Relaxed structures from a DFT study of these cases:
- the reaction Cr* + F* + H(Me2amd)(g) → Cr(Me2amd)* + HF(g) (Me2amd = N,N'-dimethylacetamidinate) at a top Cr atom (originally bonded to 5 F) on CrF3(01-12) at its fivefold site
- the reaction Cr(Me2amd)* + 2 F* → Cr vacancy + CrF2(Me2amd)(g) (Me2amd = N,N'-dimethylacetamidinate) at a top Cr atom (originally bonded to 5 F) on CrF3(01-12) at its fivefold site
- the reaction Cr* + 3 F* → Cr vacancy + CrF3(g) at a top Cr atom (originally bonded to 5 F) on CrF3(01-12) at its fivefold site
- the reaction Cr* + 3 F* + H(Me2amd)(g) → Cr vacancy + CrF2(Me2amd)(g) + HF(g) (Me2amd = N,N'-dimethylacetamidinate) at a top Cr atom (originally bonded to 5 F) on CrF3(01-12) at its fivefold site
- the vacancy left by removing a top Cr atom (originally bonded to 5 F) and 3 F on CrF3(01-12) at its fivefold site
- the etch reaction CrF3(s) + H(Me2amd)(g) → CrF2(Me2amd)(g) + HF(g) (Me2amd = N,N'-dimethylacetamidinate) of bulk CrF3 (R-3c)
- a top Cr atom (originally bonded to 5 F) carrying 1 Me2amd (the surface has 1 F fewer; Me2amd = N,N'-dimethylacetamidinate) on CrF3(01-12) at its fivefold site

They can include metastable forms and reference structures, such as a clean host or a free molecule. Learned potentials proposed many of the starting structures, and made any amorphous part.

A slab (C4Cr30F89H9N2), relaxed in r2SCAN+rVV10 with the first 35 atoms held:
134
Lattice="11.023 0 0 0.7029 11.5167 0 0 0 30" pbc="T T F"
F 10.505 0.51 6
F 6.237 2.813 6
F 1.968 5.116 6
F 8.722 7.419 6
F 4.454 9.723 6
F 7.786 0.97 7.193
F 1.768 1.295 7.165
F 3.517 3.273 7.193
F 8.522 3.598 7.165
F 10.272 5.576 7.193
F 4.253 5.902 7.165
F 6.003 7.88 7.193
F 11.008 8.205 7.165
F 1.734 10.183 7.193
F 6.739 10.508 7.166
Cr 0.154 0.328 7.63
Cr 6.909 2.632 7.63
Cr 2.64 4.935 7.63
Cr 9.395 7.238 7.63
Cr 5.126 9.542 7.63
Cr 3.521 1.508 7.804
Cr 10.276 3.811 7.804
Cr 6.007 6.115 7.804
Cr 1.739 8.418 7.804
Cr 8.493 10.721 7.804
F 5.362 1.619 8.185
F 10.344 1.972 8.191
F 1.093 3.922 8.186
F 6.075 4.276 8.191
F 7.848 6.226 8.186
F 1.807 6.579 8.191
F 3.579 8.529 8.186
F 8.561 8.882 8.191
F 10.333 10.832 8.186
F 4.292 11.186 8.191
F 0.864 0.17 9.479
F 3.032 1.965 9.52
F 7.624 2.466 9.476
F 9.791 4.275 9.52
F 3.322 4.788 9.491
F 5.515 6.58 9.514
F 10.108 7.079 9.477
F 1.242 8.877 9.516
F 5.848 9.377 9.469
F 8.005 11.185 9.52
F 4.619 0.181 10.765
F 9.55 0.492 10.777
F 0.35 2.492 10.775
F 5.287 2.785 10.768
F 7.115 4.787 10.759
F 1.01 5.101 10.808
F 2.834 7.097 10.801
F 7.77 7.402 10.76
F 9.588 9.402 10.773
F 3.5 9.697 10.756
Cr 0.374 0.642 11.223
Cr 7.128 2.939 11.218
Cr 9.61 7.548 11.218
Cr 5.342 9.846 11.206
Cr 3.754 1.794 11.311
Cr 10.506 4.102 11.315
Cr 2.857 5.245 11.28
Cr 6.243 6.394 11.299
Cr 1.966 8.705 11.306
Cr 8.724 11.01 11.31
F 4.706 5.382 11.748
F 5.357 8.021 11.748
F 2.193 0.796 11.766
F 7.135 1.114 11.769
F 8.943 3.102 11.766
F 2.87 3.401 11.776
F 9.611 5.724 11.761
F 11.423 7.721 11.772
F 7.162 10.015 11.761
F 1.079 10.333 11.757
F 10.849 1.151 13.019
F 6.586 3.445 13.015
F 6.933 6.23 13.046
F 9.043 8.063 13.01
F 4.786 10.368 12.989
F 4.427 1.644 13.062
F 11.146 3.928 13.068
F 2.388 5.693 13.059
F 2.623 8.589 13.052
F 9.387 10.859 13.066
F 4.573 6.578 14.215
F 10.614 6.303 14.319
F 6.351 8.568 14.271
F 11.263 8.875 14.347
F 7.044 11.123 14.344
F 8.166 1.689 14.371
F 2.074 1.945 14.354
F 3.945 3.969 14.432
F 8.819 4.245 14.395
F 2.103 10.927 14.362
Cr 0.491 1.011 14.726
Cr 7.239 3.289 14.723
Cr 9.708 7.889 14.71
Cr 5.455 10.181 14.688
Cr 3.913 2.127 14.913
Cr 10.678 4.468 14.907
Cr 3.097 5.619 14.904
Cr 6.328 6.729 14.86
Cr 2.084 9.064 14.885
Cr 8.872 11.355 14.908
F 1.505 4.63 15.306
F 2.118 7.218 15.295
F 3.968 9.226 15.314
F 10.033 0.042 15.355
F 3.987 0.23 15.353
F 5.788 2.296 15.359
F 10.746 2.59 15.401
F 6.451 4.874 15.371
F 8.2 6.96 15.366
F 8.939 9.475 15.383
H 6.979 8.848 16.445
F 7.635 0.252 16.557
F 3.389 2.434 16.588
F 10.185 4.969 16.551
N 5.632 7.248 16.611
F 1.607 9.5 16.552
N 3.817 5.754 16.783
H 2.374 4.301 17.226
C 6.279 8.432 17.172
C 4.631 6.673 17.297
H 5.55 9.201 17.455
C 2.893 5.105 17.726
H 6.895 8.213 18.048
H 2.155 5.811 18.118
H 3.438 4.651 18.554
C 4.411 7.093 18.727
H 3.452 7.613 18.804
H 5.189 7.743 19.105
H 4.354 6.221 19.375

A molecule (C4CrF2H9N2, net moment 3 μB), relaxed in r2SCAN+rVV10:
18
C4CrF2H9N2
Cr 2.043 -0.18 0.549
F 2.835 -0.95 -0.833
F 2.915 -0.524 2.068
N 0.203 -0.415 1.089
C -0.554 -1.368 1.861
C -0.28 0.22 0.001
C -1.729 0.216 -0.356
N 0.707 0.781 -0.657
C 0.612 1.479 -1.909
H 0.06 -1.707 2.693
H -1.457 -0.91 2.276
H -0.854 -2.245 1.275
H -1.953 0.915 -1.156
H -2.033 -0.786 -0.667
H -2.326 0.477 0.519
H -0.329 1.287 -2.43
H 0.712 2.56 -1.767
H 1.427 1.153 -2.556

A molecule (C4CrF2H9N2, net moment 3 μB), relaxed in r2SCAN+rVV10:
18
C4CrF2H9N2
Cr 0.954 0.669 -1.783
F 2.245 1.797 -1.343
F 1.238 -0.085 -3.373
N 0.247 -0.839 -0.793
C 0.539 -2.239 -0.62
C -0.288 -0.059 0.166
C -0.875 -0.604 1.424
N -0.179 1.203 -0.18
C -0.591 2.335 0.606
H 1.288 -2.423 0.159
H -0.365 -2.8 -0.363
H 0.919 -2.633 -1.56
H -1.399 0.161 1.99
H -0.087 -1.029 2.051
H -1.571 -1.411 1.192
H -1.614 2.642 0.366
H -0.533 2.141 1.68
H 0.07 3.172 0.382
